Compound  Space group  Method  Remark  Mixing enthalpy with respect to Pmmm HfTa3O8 and Pmmm HfTa3Se8 [meV/atom]
HfTa3Se5O3  Pmm2, orthorhombic  DFT (PBEsol)  doubtful: the cell and its end members may not have kept one structure  77.85